First-principles data

GaAlP2 (space group P3m1), +1% biaxial strain in the (0001) plane by PBEsol (remark: without LO-TO splitting) -> ω_max(Γ) 427 1/cm
TaVCTe2 (space group P3m1) by r²SCAN+D3(BJ) -> volume per atom 18.4 A^3/atom
NbLaBa2O6 (space group C2/m) by HSE06 -> minimum first-shell coordination distance d_min of Nb 1.995 Å, longest Nb bond length in the first coordination shell 1.995 Å
AlCo2Ta2 (space group P4/mbm), -1.5% (001) biaxial strain by r²SCAN (remark: doubtful) -> ΔE vs. the undeformed cell 5.364 meV per atom
SrMnIrAs2 (space group F222), -0.8% uniaxial strain along [001] by SevenNet-l3i5 (machine-learned potential) -> volume per atom 20.1 A^3/atom
K2LiScBr6 (space group I4/m) by M06 -> photon energy at which the absorption coefficient reaches 10 μm⁻¹ 5.262 eV, reflectivity R(λ = 589 nm) 8.200 %, RI at 589 nm 1.802, imaginary refractive index (589 nm) 0.000, RI at 193 nm 2.027, imaginary refractive index (193 nm) 0.400
Cs2KRbSe6 (space group Cm) by r²SCAN -> compression modulus 15 GPa
Al5InSbAs5 (space group P3m1) by r²SCAN+D3(BJ) -> volume per atom 24.5 A^3/atom